DFT results

| formula | space group | theory | result |
|---|---|---|---|
| Au-Bi compound AuBi2 | Pa-3 | r2SCAN+rVV10 | absorptive part of the interband relative permittivity at 0.5 eV 78; absorptive part of the interband relative permittivity at 0.75 eV 51; absorptive part of the interband relative permittivity at 1 eV 52; absorptive part of the interband relative permittivity at 1.25 eV 48; absorptive part of the interband relative permittivity at 1.5 eV 46; absorptive part of the interband relative permittivity at 2 eV 26 |
| Ca-Mg-Al compound CaMgAl | Amm2 | r²SCAN | ρλ along the worst axis 29.9 ×10⁻¹⁶ Ω m² |
| CaIn2Sn | P4/mmm | r²SCAN | ΔHf -0.41 eV per atom |
| Ag3Sc3SnSe8 | R-3m | r²SCAN | ΔHf -1.08 eV per atom |
| Zr-Cu compound Zr3Cu | Imm2 | r²SCAN | 400–700 nm absorption cross section per volume of a sphere in water in the small-particle limit 14 μm²/μm³; 700–1350 nm absorption cross section per volume of a sphere in water in the small-particle limit 4.0 μm²/μm³ |
| Ag6SeSCl2 | P1 | r²SCAN | per-atom electron population of the occupied Ag(4d) states 9.8; Ag 4d-band center vs. VBM (occupied states) -3.23 eV; per-atom electron population of the occupied Se(4p) states 4.8; Se 4p-band center vs. VBM (occupied states) -2.62 eV; per-atom electron population of the occupied S(3p) states 4.9; S 3p-band center vs. VBM (occupied states) -3.11 eV |
| zirconium gallium aluminum silicide Zr4Ga2Al9Si | Pmmm | r²SCAN | average volume per atom 17.0 Å³/atom |
| Mn-Au compound Mn3Au11 | C2/m | r²SCAN | mean atoms-in-molecules (AIM) charge on Mn 1.08 e; mean atoms-in-molecules (AIM) charge on Au -0.30 e |
| Ca-Bi compound CaBi3 | Cmcm | r2SCAN+rVV10 | 400–700 nm absorption cross section per volume of a sphere in water in the small-particle limit 20 μm²/μm³; 700–1350 nm absorption cross section per volume of a sphere in water in the small-particle limit 2.4 μm²/μm³ |
| Mg-Ag-Sn compound Mg2AgSn | P4/mmm | r²SCAN | theoretical band gap 0.00 eV |
| TiNiCu2 | F-43m | r²SCAN | real part of the dielectric function at 633 nm -2.0; imaginary part of the relative permittivity at 633 nm 29 |
| Ti-Rh-Au compound Ti5Rh6Au | Immm | r²SCAN | unscreened Drude plasma energy 2.91 eV; minimum unscreened plasma energy over polarizations 2.42 eV; lowest volume plasmon energy Ep 10.64 eV; solar absorptance αs (opaque) 44 %; daylight transmission at 10 nm thickness 18 %; hyperbolic bandwidth 0.00 eV |